Calculated properties

Within HSE06 on r2SCAN geometries, an In atom (bonded to 4 O; to 5 O without the defect; 2.36 Å from the defect) at an O vacancy (charge 0; the missing O was bonded to 2 In, 1 Ga and 1 Zn; nearest metals Zn at 1.6 Å, Ga at 1.7 Å, In at 2.4 Å, In at 2.6 Å and In at 3.5 Å) in In-Ga-Zn oxide (amorphous, 2:3:1 metal atomic ratio) (remark: such values missed their lab check, which had only other elements; a learned potential made the glass) is found to have a ¹¹⁵In quadrupolar coupling constant C_Q of -318 MHz.

A Ga atom (bonded to 4 O; 3.23 Å from the defect) at interstitial H (charge -1; as H on metal; nearest metals Ga at 1.6 Å, Ga at 2.2 Å, Ga at 2.6 Å, In at 2.8 Å and Ga at 3.1 Å) in amorphous In-Ga-O with In:Ga = 1:2 was studied in DFT-r2SCAN (remark: not checked against measurements; a learned potential made the glass; usually not the lowest form at this charge; without the cell's charged background, about 0.2 eV higher per unit of positive charge; with the core hole its sign may differ), where its Ga 1s binding energy shift without final-state effects, relative to the Ga average in the defect-free film equals -0.04 eV and its ΔE_B(Ga 1s, initial state) with respect to the same site in the defect-free cell equals 0.17 eV.

Chromium on the germanium site (CrGe) in rutile GeO2 (space group P42/mnm, #136) (charge -1, spin 3/2, about D2h symmetry, nucleus: Ge with 6 O at 1.86 to 1.94 Å, 3.41 Å from the atom with the most spin, mean of 4 alike) was studied in DFT-HSE06 (remark: the isotropic part lacks core polarization), where its principal HFCC A(⁷³Ge), smallest in magnitude equals -1.43 MHz, its ⁷³Ge principal hyperfine coupling constant of intermediate magnitude equals -1.45 MHz and its germanium-73 hyperfine interaction along the principal axis of strongest coupling equals -1.74 MHz.

An ordered monolayer of the phosphonic acid C8H19O3P (R-PO(OH)2 → RPO3H* + ½ H2, R = octyl) on uncoated θ-TaN(0001) whose outermost layer is Ta (3.84 molecules per square nanometre, with 2 in the computational cell) was studied in BEEF-vdW on rev-vdW-DF2 geometries (remark: this kind of calculation missed its lab check; such changes were mostly too negative; a head's P has sunk onto the metal, so it's no plain phosphonate; a packing that reacted further is lower, so the layer may not last; a proton has passed between the heads, so the equation gives their average form), where its work function change upon coating equals -2.03 eV.

Within r2SCAN with a full core hole, an O atom (neighbours Ga at 1.81 Å (which has 5 O), Zn at 1.92 Å (4 O), Zn at 1.93 Å (4 O); 3.36 Å from the defect) at an O vacancy (charge 0; the missing O was bonded to 2 In and 1 Ga; nearest metals Ga at 1.2 Å, In at 1.8 Å, In at 2.6 Å, Ga at 3.3 Å and Zn at 3.6 Å) in amorphous InGaZnO4 with a low mass density of 5.53 g cm⁻³ (remark: such values missed their lab check; a learned potential made the glass) is found to have an oxygen K-edge absorption threshold shift ΔE relative to the same atom in the absence of the defect of 0.25 eV and a ΔE_centroid (O K-edge XAS, relative to the same atom without the defect) of 0.15 eV.

Within LAK on r2SCAN geometries, an O atom (bonded to 1 In and 3 Zn; 3.50 Å from the defect) at interstitial H (charge +1; as a hydroxyl; nearest metals Zn at 2.4 Å, Zn at 2.5 Å, Zn at 2.7 Å, In at 2.8 Å and Zn at 3.0 Å) in amorphous In-Zn-O with In:Zn = 1:3 (remark: such values missed their lab check; a learned potential made the glass) is found to have a ¹⁷O quadrupole coupling constant (C_Q) of -1.71 MHz.

Vacancy-mediated migration of vanadium in MoN (space group Pnma, #62) (Mo-site substitution plus Mo vacancy, b < c < a cell convention) was studied in DFT-r2SCAN (remark: this method missed its lab check; the perfect host can distort, which makes this less sure), where its extrinsic diffusion activation energy (fixed vacancy concentration) equals 2.34 eV.

An aluminum–sulfur defect pair (AlSi–SO) in α-quartz O2Si (space group P3221, #154) (charge +2, spin 1/2, about C1 symmetry, nucleus: Si with 3 O at 1.58 to 1.59 Å and 1 S at 2.35 Å, 2.35 Å from the atom with the most spin) was studied in r2SCAN on HSE06 geometries (remark: the isotropic part lacks core polarization), where its ²⁹Si Fermi contact term equals 23.1 MHz and its axial spin-dipolar term b of the ²⁹Si A-tensor (A∥ = a_iso + 2b) equals 0.95 MHz.

Pd on In's site in zinc-blende InSb (space group F-43m) was studied in DD-RSH-CAM (remark: a further charge may be stable; this method missed its lab check), where its only stable charge state equals 0.00 e.

the gas-phase ligand-exchange reaction SiHF3 + BH3 → SiH2F2 + BH2F was studied in transition-state theory with Eckart tunneling on PW6B95-D3(BJ)//ωB97X-D3(BJ) (remark: not checked against measurements), where its log10 of the bimolecular rate constant in cm³/(molecule·s) at 100 °C (high-pressure limit) equals -20.2, its log10 of the bimolecular rate constant in cm³/(molecule·s) at 200 °C (high-pressure limit) equals -18.7, its log10 of the bimolecular rate constant in cm³/(molecule·s) at 300 °C (high-pressure limit) equals -17.7 and its log10 of the bimolecular rate constant in cm³/(molecule·s) at 400 °C (high-pressure limit) equals -17.0.

Within binary-encounter-Bethe (BEB) theory on G0W0 levels//ωB97X-D3(BJ), gaseous MnI(CO)5 (name: pentacarbonyliodomanganese) (remark: not checked against measurements) is found to have a total EI cross section (70 eV) of 23.1 Å², a total EI cross section (100 eV) of 23.3 Å², a total EI cross section (200 eV) of 19.6 Å², a total EI cross section (500 eV) of 12.1 Å² and a total EI cross section (1000 eV) of 7.53 Å².

Within DFT-r2SCAN, InSb:N (F-43m, N_N = 2.3×10²⁰ cm⁻³, 1.56% of Sb sites) (ordered array of neutral impurities with -43m local symmetry, at the pure host's r2SCAN+rVV10 lattice parameters) (remark: not checked against measurements) is found to have an average N nearest-neighbor distance of 2.279 Å, a displacement of the N atom from its ideal lattice site of 0.00 Å and an avg. NN bond length of the replaced host atom (undoped) of 2.824 Å.

Within r2SCAN+rVV10, polar orthorhombic (Pca21) ZrO2 with La on 6.25% of the cation sites and Ta on 6.25% of the cation sites ((001) film, 0% biaxial strain, Zr28La2Ta2O64 SQS cell, homogeneous polarization switching via the tetragonal phase) is found to have a volume per cation site (TS) of 34.55 Å³ and a calculated energy band gap (at the transition state) of 4.31 eV.

A carbon–fluorine defect pair (CO–FO) in o-HfO2 (space group Pca21, #29) (charge 0, spin 1/2, on the O site with 3 Hf at a mean 2.10 Å and the O site with 4 Hf at a mean 2.18 Å, about C1 symmetry, nucleus: C with 4 Hf at 2.14 to 2.23 Å, part of the defect and with the most spin) was studied in DFT-HSE06 (remark: this charge is never the stable one; the electron may be partly the host's own), where its A(¹³C) principal value (smallest in magnitude) equals -26.9 MHz, its principal ¹³C hyperfine coupling constant of intermediate magnitude equals -28.1 MHz, its principal ¹³C hyperfine coupling constant of largest magnitude equals 149 MHz and its core contribution to A_iso(¹³C) equals -68.5 MHz.

A carbon–carbon defect pair (CO–CO) in HfO4Zr (space group Pc, #7) (polar orthorhombic phase, Hf and Zr in alternate (001) planes, charge +1, spin 1/2, on the O site with 2 Hf and 2 Zr at a mean 2.19 Å and the O site with 2 Hf and 2 Zr at a mean 2.19 Å, about C1 symmetry, nucleus: O with 2 Hf at 2.05 to 2.12 Å and 1 Zr at 2.06 Å, 2.71 Å from the atom with the most spin) was studied in DD-PBE0 on HSE06 geometries (remark: this charge is never the stable one), where its a_iso(¹⁷O) equals -8.18 MHz, its axial component of the ¹⁷O hyperfine tensor, (A∥ − A_iso)/2 equals -4.04 MHz, its ¹⁷O quadrupole coupling constant equals 1.30 MHz and its net spin within the atom's Voronoi cell equals 0.029 electrons.

An O atom (neighbours Ga at 1.96 Å (which has 4 O), Ga at 1.97 Å (4 O), In at 2.17 Å (4 O); 2.24 Å from the defect) at an O vacancy (charge +2; the missing O was bonded to 3 In and 1 Ga; nearest metals Ga at 2.0 Å, In at 2.3 Å, In at 2.7 Å, In at 2.8 Å and In at 3.1 Å) in amorphous In-Ga-O with In:Ga = 3:1 was studied in LAK ΔSCF on r2SCAN geometries (remark: not checked against measurements; a learned potential made the glass; without the cell's charged background, about 0.2 eV higher per unit of positive charge), where its core-electron binding energy shift ΔCEBE of O 1s from the O mean in the defect-free film equals 1.12 eV.

Within DFT-HSE06, a carbon interstitial (C_{i}) in cubic AsB (space group F-43m, #216) (ground-state configuration along the migration path) (remark: not checked against measurements) is found to have a lowest eigenvalue of the elastic dipole tensor in charge state -2, with the Fermi level at the VBM (positive for lattice expansion) of -2.9 eV, an elastic dipole P_mid (intermediate eigenvalue, positive for outward expansion of the crystal), charge -2, E_F = VBM of 5.0 eV and a maximum principal elastic dipole, charge -2, E_F − E_VBM = 0 (positive for expansion) of 28.2 eV.

The reaction Ga(acnac)2* + F* + Hacnac(g) → Ga(acnac)3* + HF(g) (acnac = 4-iminopent-2-en-2-olate) at a top Ga atom (originally bonded to 3 F and 2 O) on fluorinated (010)-oriented beta-phase Ga2O3, fluorine areal density 11.6×10¹⁴ cm⁻² (surface unit cell of 1.37 nm²) was studied in HSE06-D3(BJ)//r2SCAN+rVV10 (remark: not checked against measurements; a state may be metastable; the surface is metastable, as it has a lower form), where its reaction energy of the ligand's uptake equals -0.47 eV.

Hf at the Σ3 (112)[1-10] symmetric tilt grain boundary in fcc Cu (one solute atom per 0.63 nm²) was studied in RPBE (remark: only its sign in r2SCAN was checked against measurements), where its Rice-Wang strengthening energy per solute atom (positive = strengthening, negative = embrittling), solute in its most stable site on either fracture surface equals 0.42 eV.

Within HISS, an aluminum–carbon defect pair (AlSi–CSi) in β-N4Si3 (space group P63/m, #176) (overall spin moment 0 μB when the defect charge is -1, 1 μB when it is -2) (remark: the pair isn't bound at some charges) is found to have a configuration-coordinate difference ΔQ between the q = -1 and q = -2 equilibrium geometries of 3.55 amu^½ Å and a largest atomic displacement between the -1 and -2 charge states of 0.50 Å.

monoclinic (P21/c) Hf0.5Zr0.5O2 with Be on 3.12% of the cation sites and compensating vacancies on 1.56% of the O sites (clamped to the polar phase's (111) plane at +2% biaxial strain, in its own lowest orientation, one quasi-random Zr16Hf15BeO63 cell) was studied in HSE06 on r2SCAN+rVV10 geometries (remark: not checked against measurements), where its energy relative to the polar orthorhombic Pca2_1 film equals -18.6 meV per formula unit.

Within r2SCAN+rVV10, the etch step (*Ge)2(*GeBr)GeBr + H(g) → (*Ge)(*GeBr)GeHBr + *Ge• (H• breaking the Ge-Ge back bond) on Ge(100)-(2×1), with one Br on each dimer atom (1.28 nm² cell) (remark: its k-points omit Γ, so the gap may be too wide) is found to have a highest occupied level of the slab relative to the vacuum level before reaction of -6.04 eV and a vacuum-referenced lowest unoccupied eigenvalue of the slab prior to the step of -4.78 eV.

A metal with a share of the trapped electrons at interstitial H (charge -1; with two electrons trapped on metals) in amorphous Ga-Zn oxide (Ga:Zn = 5:1) was studied in LAK on r2SCAN geometries (remark: such values missed their lab check; a learned potential made the glass; some sites may ionize in a larger cell; most sites include a lasting rearrangement of the glass), where its ⁶⁷Zn nuclear quadrupole coupling constant C_Q (mean absolute value, 9 sites with Zn in that position) equals 23.6 MHz, its minimum magnitude of the ⁶⁷Zn quadrupolar coupling constant C_Q over 9 sites where that atom is Zn equals 17.1 MHz, its unsigned ⁶⁷Zn QCC (C_Q), max. over 9 Zn sites equals 34.5 MHz and its 1σ spread in the magnitude of C_Q(⁶⁷Zn) across 9 Zn sites equals 6.2 MHz.

Within r2SCAN+rVV10, the reaction HBr(g) → HBr(surface, split or whole) on surface formed by adsorbing HBr on bare GaN(10-10) at an areal density of 2.0 nm⁻² (surface unit cell of 0.99 nm²) (remark: not checked against measurements) is found to have a mean reaction energy between zero coverage and this coverage of -3.47 eV and a mean reaction energy between 1.0 nm⁻² and this coverage of -3.66 eV.

A surface Al atom (bonded to 3 N, and to C of the adsorbate; level with the adsorbate-free surface's top heavy atom) beside intact adsorbed GaEt3 on bare AlN(10-10) (coverage 1.08 per nm²) was studied in HSE06 ΔSCF on r2SCAN+rVV10 geometries (remark: its lab check passed, but had no case like this; its calibration, in a metal, may not carry over; at best metastable, as a reacted form is lower), where its Al 2p3/2 binding energy (referenced to the vacuum level of the adsorbate-free surface, calibrated to one measured line) equals 78.01 eV.

Lithium on the indium site (LiIn) in wurtzite InN was studied in DFT-r2SCAN, where its Bader charge on Li for defect charge state q = +2 equals 0.88 e.

Within DFT-r2SCAN, a hydrogen interstitial (H_{i}) in tungstenite (S2W) (space group P63/mmc, #194) (overall spin moment 1 μB when the defect charge is 0, 0 μB when it is -1) (remark: from an extrapolated curve; such barriers missed their lab check, and real ones can be far lower) is found to have a classical electron trapping barrier from configuration-coordinate potential energy curves, defect charge 0 before capture of 0.02 eV.

Within rev-vdW-DF2, the elementary step CH3CH(CH3)OH* → CH3CH(CH2)OH* + H* on I-covered Mo(110) with 5.3 preadsorbed I atoms per nm² (1.12 nm² surface supercell) (remark: the barrier may be too high, as the path starts above the reactants' lowest state) is found to have a breaking C-H bond distance at the TS of 1.53 Å, a transition-state imaginary-mode wavenumber with immobile slab atoms, sign dropped of 976 1/cm, a net Bader charge of the adsorbate at the transition state of -0.43 e and a ZPE correction to the forward barrier of -0.17 eV.

Within DD-r2SCAN, a magnesium–titanium defect pair (MgSi–TiSi) in 4H-CSi (ground-state configuration in each charge state) (remark: the spin is unsure; not checked against measurements) is found to have a minimum principal component of the elastic dipole tensor for q = 0 (positive = expansive) of 16.2 eV, an intermediate principal elastic dipole component, charge 0 (sign convention: positive = expansive) of 19.1 eV and a maximum eigenvalue of the elastic dipole tensor P_ij for q = 0 (positive = expansive) of 21.1 eV.

An O atom (bonded to 1 Pt at 2.05 Å and 2 Zr at 2.07 to 2.14 Å; 2.1 Å into the amorphous ZrO2 from the electrode's outer plane) in a stack of Pt(111)/amorphous ZrO2/Pt(111) stack was studied in LAK ΔSCF on r2SCAN geometries (remark: atoms' shifts narrowly missed their lab check; one small model of the interface; the oxide's binding energies are probably too high), where its O 1s BE (vs. E_F, calibrated to one measured line) equals 529.14 eV.

the entrance-channel complex of the gas-phase YCl3 + Si2Cl6 → Y(SiCl3)Cl2 + SiCl4 silylation (S = 0) was studied in PBE0-D3(BJ)//ωB97X-D3(BJ) (remark: not checked against measurements), where its enthalpy at 298 K with respect to the infinitely separated reactants equals -59.4 kJ mol⁻¹.

o-ZrO2 (Pca2₁, polar) (coherent (nucleation-free) switching with polar-spacer role reversal, (101) film, +1% biaxial strain) was studied in DFT-PBEsol (remark: not checked against measurements), where its spontaneous polarisation along c, taken as half the switched charge equals 51.7 μC cm⁻².